Computed values

PBEsol gives the Si(001) surface with 2 Si removed and 1 P and 2 H introduced (configuration 451755) an E<sub>rel</sub> (start = 0) of -0.44 eV.